Simulation summary

reaction Al(CH3CH(CH2)CH3)(CH3CH(CH3)O)* → Al(CH3CH(CH3)O)* + CH3CH(CH2)CH3* on Al-terminated Al3Ti(110)
functional: harmonic transition-state theory on r²SCAN+rVV10//rev-vdW-DF2
remark: the same calculation in rev-vdW-DF2 missed its lab check on barriers
log10 k_fwd (s⁻¹) at 200 °C: 1.5
log10 k_fwd (s⁻¹) at 300 °C: 3.5
log10 k_fwd (s⁻¹) at 400 °C: 4.9
log10 of the reverse rate coefficient in s⁻¹ per surface site at 300 °C, for unit coverages of the reacting species: 11.5

2.7 nm⁻² HCl adsorbed on β-Si3N4(0001) with 6.0 nm⁻² NH2 and 6.0 nm⁻² NH, 1.50 nm² cell
functional: HSE06//r²SCAN+rVV10
Ev of the slab relative to E_vac: -6.15 eV
LUMO level of the slab relative to vacuum: -1.09 eV

gaseous SnCp2, name: bis(cyclopentadienyl)tin
functional: ωB97M-V without VV10//ωB97X-D3(BJ)
permanent dipole moment (PDM): 0.36 D

AlH(CH3)2Cl* + ScCl2* -> AlH(CH3)Cl* + Sc(CH3)Cl2* on Al/Sc-terminated Al3Sc (111)
functional: harmonic transition-state theory on r²SCAN+rVV10//rev-vdW-DF2
remark: the same calculation in rev-vdW-DF2 missed its lab check on barriers; the saddle is only one stage's, and another may be higher; the barrier may be too low, as DFT didn't follow the whole path; DFT didn't follow the whole path
lg(kf/s⁻¹) at 200 °C, site-normalised, unit coverages: 7.6
lg(kf/s⁻¹) at 300 °C, site-normalised, unit coverages: 8.3
lg(kf/s⁻¹) at 400 °C, site-normalised, unit coverages: 8.8
log10 of the reverse rate coefficient in s⁻¹ per surface site at 300 °C, for unit coverages of the reacting species: 7.6

bare Co(0001) vs. methylated amorphous SiO2 standing in for SiOCH, σ(Si-CH3) = 2.8 nm⁻², σ(OH) = 1.4 nm⁻², initial uptake of bis(ethylcyclopentadienyl)ruthenium after the inhibitor acetylacetone (enol) (100 Pa; a full layer wherever it stays), precursor at 10 Pa
functional: transition-state theory on rev-vdW-DF2//r²SCAN+rVV10 (no better than guessing on published processes)
remark: this method missed its lab check on sticking probabilities; first steps on ideal surfaces, not a film's selectivity; one patch of a glass that a learned potential made; the slab may have a lower form; this approach missed its lab check on selectivity; uptake on Co(0001) may be too high; uptake on SiOCH may be too high
log10 of the ratio of the uptake rate on Co(0001) to that on SiOCH at 250 °C: -6.1
log10 of the ratio of the uptake rate on Co(0001) to that on SiOCH at 350 °C: -5.8

cubic InP [F-43m, #216], in hydrostatic tension
functional: GGA-PBEsol
stress under hydrostatic tension at 12% mean linear strain: 9.96 GPa
stress under hydrostatic tension at 14% mean linear strain: 10.1 GPa
stress under hydrostatic tension at 16% mean linear strain: 10.0 GPa
stress under hydrostatic tension at 18% mean linear strain: 9.79 GPa

N on O's site in amorphous In-Ga-Zn oxide (In:Ga:Zn = 1:1:2), at an O site originally bonded to Ga at 1.83 Å, Zn at 1.95 Å, Zn at 1.97 Å, Zn at 2.05 Å
functional: r²SCAN
remark: a learned potential made the glass; not checked against measurements, and a related check on crystals missed; one site in one model
ΔE_rxn of O vacancy filling (½N2 reference, charge 0 → -1, EF = EC, negative when favored): 0.06 eV
ΔE_rxn of O vacancy filling (½N2 reference, charge +2 → -1, EF = EC, negative when favored): -0.36 eV

amorphous SiO2 with 4.1 OH per nm², band of the wag of CH2 bonded to C and N (mixed with the umbrella of CH3 bonded to C; 2 modes per cell) at the reacting site before the step O-H* + O-Hf(NEtMe)3* → (O)2Hf(NEtMe)2* + HNEtMe (earlier: Hf(NEtMe)4 binds at O-H and loses NEtMe as HNEtMe), 1.5 nm² cell
functional: r²SCAN+rVV10
remark: one small patch, and a learned potential made the glass
contrib. of named motion to band: 61 %

interstitial H in amorphous InGaZnO4 of low density (5.24 g/cm³), mean over sites, Fermi level at the conduction band minimum, against ½H2
functional: DD-PBE0
remark: a learned potential made the glass; not checked against measurements; some of its traps are shallow in r2SCAN, and may ionise in a larger cell
formation energy of the defect in the -1 charge state: -0.26 eV

monoclinic HfO2 [P21/c], W on Hf's site next to interstitial H, in its lowest form at each charge
functional: r²SCAN
remark: not checked against measurements
acceptor ionization energy (-/0): 3.96 eV
linear pressure coefficient of ε(0/-1) − E_VBM: 41 meV/GPa
pressure coefficient of the (0/-1) transition level relative to the conduction band, as depth below the CBM: -36 meV/GPa

bare TiN(100) vs. amorphous SiO2 (4.1 OH nm⁻²), initial uptake of MoOF4 after the inhibitor (dimethylamino)trimethylsilane (100 Pa; a layer with a one-molecule gap in each cell wherever it stays), precursor at 10 Pa
functional: transition-state theory on optB88-vdW//r²SCAN+rVV10 (no better than guessing on published processes)
remark: r2SCAN+rVV10 missed its lab check on sticking probabilities; first steps on ideal surfaces, not a film's selectivity; one patch of a glass that a learned potential made; the slab has a lower form; this approach missed its lab check on selectivity
log10(rate on TiN(100) / rate on SiO2) at 250 °C: 5.7

gaseous [BF3]2
functional: PBE0-D3(BJ)
dipole moment of the molecule, μ: 0.00 D
ε_HOMO: -12.37 eV
calculated H-L gap: 11.93 eV
E_ZPVE: 67.1 kJ mol⁻¹
molar entropy under standard conditions of pressure, 298 K: 401 J/(mol K)
harmonic vibrational frequency of the most intense IR band: 1462 1/cm

Hf0.5Zr0.5O2 in the tetragonal P42/nmc structure with Mg replacing 6.25% of the cations, charge-balanced by vacancies on 3.12% of the O sites, clamped to the polar phase's (111) plane at +2% biaxial strain, in its own lowest orientation, one quasi-random Hf15Zr15Mg2O62 cell
functional: r²SCAN
remark: the same calculation in r2SCAN+rVV10 missed its lab check; the tetragonal cell is distorted, and is tetragonal only on average
εr^S (static, mean): 29.3
static permittivity normal to the film at fixed strain, with its fourfold axis at about 55° to the film's normal: 24.7
lowest principal static dielectric constant at constant strain: 20.7
intermediate principal static κ at fixed strain: 30.9
greatest principal value of the static relative permittivity tensor at zero strain change: 36.2

B at the coincidence interface of Mo(110) with Ru(0001), one solute atom per 1.05 nm², matched at 15:16 surface cells, rotated by 24.7°, Ru strained by 3% and 0.9%
functional: GGA-PBEsol
remark: the same calculation in r2SCAN missed its lab check; an idealized interface, with no sites tried inside the Ru
Rice-Wang change in work of separation per solute atom, solute on the Mo fracture surface (negative if embrittling): 0.32 eV

clean (111) surface of platinum, pyridine adsorbed, 1.07 nm² cell, gas at 10 Pa
functional: transition-state theory on r²SCAN+rVV10
remark: its electronic state is in doubt
log10(θ) at adsorption-desorption equilibrium for the intact molecule, 250 °C, reactions ignored: 0.0

clean Si(100)-p(2×2) with buckled dimers, O atom (bonded to C, and to Si of the surface) of intact adsorbed acetone, coverage 0.85 per nm²
functional: HSE06 ΔSCF on r²SCAN+rVV10 geometries
binding energy Eb of the oxygen 1s level with respect to the vacuum level of the surface without adsorbates (calibrated to one measured line): 535.85 eV

bare AlN(10-10), C atom (bonded to 2 H, O and C) of intact adsorbed EtOH, coverage 1.08 per nm²
functional: r²SCAN ΔSCF on r²SCAN+rVV10 geometries
remark: its lab check passed, but had no case like this; at best metastable, as a reacted form is lower
binding energy Eb of the carbon 1s level with respect to the vacuum level of the surface without adsorbates (calibrated to one measured line): 292.34 eV

hydroxylated bixbyite In2O3(111), with 3.4 bridging OH per nm², after replacing 2.3 OH per nm² by Br, reaction OH(surface) + HBr(g) → Br(surface) + H2O(g), 1.78 nm² cell
functional: HSE06//r²SCAN+rVV10
remark: not checked against measurements
average ΔE of reaction over the coverage range from zero to the present coverage: -1.08 eV
mean energy of reaction for raising the coverage from 1.1 per nm² to this value: -0.91 eV

amorphous oxide with a metal composition of In:Ga:Zn = 3:2:1, Ga atom (neighbours O at 1.83, 1.83, 1.86 and 1.93 Å; nearest metal In at 2.95 Å; 4.88 Å from the defect) at an O vacancy (charge +1; the missing O was bonded to 1 In, 1 Ga and 1 Zn; nearest metals In at 2.2 Å, Ga at 2.5 Å, Zn at 2.6 Å, Zn at 2.7 Å and In at 3.4 Å)
functional: LAK on r²SCAN geometries
remark: a learned potential made the glass; it may ionize in a larger cell; this form is never the stable one in HSE06
s-projected atomic spin population (PAW sphere): 0.007 electrons
p-orbital spin population in the atom's PAW sphere: 0.003 electrons
d spin density integrated over the atom's PAW sphere: 0.001 electrons

Al2O3 on Ga-terminated GaAs(001), O atom (bonded to 1 Ga at 1.85 Å and 2 Al at 1.88 to 1.92 Å; 1.1 Å into the amorphous Al2O3 from the interface) in a stack
functional: HSE06
remark: one small model of the interface
ground-state IAO charge of O: -0.83 e

isolated system of one neutral silicon atom and one neutral manganese atom, lowest electronic state found, spin-unrestricted
functional: scalar-relativistic r²SCAN
total spin squared ⟨S²⟩ at an interatomic distance of 0.15 Å: 0.76
total spin squared ⟨S²⟩ at an interatomic distance of 0.2 Å: 0.77
total spin squared ⟨S²⟩ at an interatomic distance of 0.25 Å: 0.77
total spin squared ⟨S²⟩ at an interatomic distance of 0.3 Å: 0.75
total spin squared ⟨S²⟩ at an interatomic distance of 0.35 Å: 0.75
total spin squared ⟨S²⟩ at an interatomic distance of 0.4 Å: 0.75

hydroxyl-covered MgO(111) with a starting bridging OH coverage of 13.1 nm⁻², after HF adsorption to 8.7 nm⁻², 0.92 nm² cell
functional: r²SCAN+rVV10
remark: a rebuilt layer, which a real surface needn't reach
number of broken back bonds per cell: 24

Ge [Fd-3m], slip by 1/6[11-2] on (111), in the glide set, under 3% tensile strain along the plane's normal, counting the work against that constant stress
functional: r²SCAN
remark: not checked against measurements
γus (normal relaxation only): 1503 mJ/m²
fractional slip displacement at the energy maximum, relaxed only along the plane normal: 0.5
ideal shear strength (atoms relaxed only normal to the slip plane): 20.36 GPa
generalised stacking fault energy at complete slip, with relaxation restricted to the normal direction: 63.7 mJ/m²

amorphous In-Zn oxide (In:Zn = 1:5), O atom (bonded to 1 In and 3 Zn; 3.41 Å from the defect) at interstitial H (charge +1; as a hydroxyl; nearest metals Zn at 2.5 Å, Zn at 2.5 Å, Zn at 2.5 Å, Zn at 2.6 Å and Zn at 2.7 Å)
functional: LAK on r²SCAN geometries
remark: such values missed their lab check; a learned potential made the glass
oxygen-17 quadrupolar coupling C_Q: -2.42 MHz

rutile TiO2, (111) film at -2% biaxial strain, space group C2/m, the ideal rutile cell's axes a ≤ b
functional: r²SCAN+rVV10
remark: not checked against measurements; functionals disagree on whether it's polar; undoped rutile TiO2 comes out much too soft
ionic dipole moment per unit volume from formal charges: 0.0 μC/cm²

the gas-phase reaction TiI4 + H2S → TiI3(SH) + HI
functional: transition-state theory on ωB97M-V//PBE0-D3(BJ)
remark: not checked against measurements; the barrier from the reactants' complex may be much higher
log10 of the rate per molecule in s⁻¹ at a co-reactant partial pressure of 100 Pa and 200 °C: -6.8
log10 of the rate per molecule in s⁻¹ at a co-reactant partial pressure of 100 Pa and 300 °C: -5.0
log10 of the rate per molecule in s⁻¹ at a co-reactant partial pressure of 100 Pa and 400 °C: -3.7

hexagonal Si2Y, r2SCAN structure
functional: GGA-PBEsol
remark: the lattice has imaginary phonons at 295 K in one or more functionals
resistivity–mean free path product for transport along a, constant-λ approximation: 6.78 ×10⁻¹⁶ Ω m²
c-axis ρ₀λ figure of merit in the constant-mean-free-path approximation: 12.2 ×10⁻¹⁶ Ω m²
ρ0λ from the directionally averaged conductivity in the constant-mean-free-path approximation: 7.95 ×10⁻¹⁶ Ω m²

tetragonal Mo2N [I41/amd, #141], suspended (001)-oriented film, 0.4 nm in thickness,, 6 atomic layers, 300 K, current along the less conductive in-plane <100> axis
functional: PBEsol + non-self-consistent spin-orbit coupling on rescaled r²SCAN geometries
remark: not checked against measurements
conductance per unit width in the ballistic limit (Fermi energy shifted by -0.2 eV): 1.68 G₀/nm
conductance per unit width in the ballistic limit (Fermi energy shifted by -0.1 eV): 1.24 G₀/nm
conductance per unit width in the ballistic limit (Fermi energy shifted by +0.1 eV): 2.41 G₀/nm
conductance per unit width in the ballistic limit (Fermi energy shifted by +0.2 eV): 2.35 G₀/nm

AlH(N(CH3)2)2 adsorbed on Al-terminated RuAl(100)
functional: detailed balance with unit sticking on optB88-vdW//rev-vdW-DF2
remark: the same calculation in rev-vdW-DF2 missed its lab check on binding energies
base-10 logarithm of the desorption rate constant in s⁻¹ at 200 °C: -14.7
base-10 logarithm of the desorption rate constant in s⁻¹ at 300 °C: -8.7
base-10 logarithm of the desorption rate constant in s⁻¹ at 400 °C: -4.5

Si–O bond-breaking reaction of the SiO2 model cluster Si(OSiH3)2F-OSiH3 with HO2⁻ (O–O bond retained) in water, 3 further explicit waters, etchant at 1 mol/L, associative path
functional: B3LYP-D4/C-PCM
remark: this method missed its lab check
Gibbs free energy at 25 °C of the upper point relative to the lower point (points taken from the ωB97M-V barrier): 57.5 kJ mol⁻¹

fluorine interstitial defect in amorphous In-Ga-Zn oxide of metal composition In:Ga:Zn = 2:1:3, at a site where it rests at charge -1 as a fluoride ion, with F bonded to Ga at 1.89 Å, Ga at 2.12 Å, Fermi level at the conduction band minimum, against ½F2
functional: r²SCAN
remark: a learned potential made the glass; not checked against measurements; one site in one model
formation energy of the defect in the -1 charge state: -3.01 eV

loss of O⁻ from TaO(OH)2 on gas-phase electron attachment to leave neutral Ta(OH)2
functional: ωB97M-V//ωB97X-D3(BJ)
remark: not checked against measurements; a ground state's spin is unsure
Eth (thermochemical, 0 K): 6.17 eV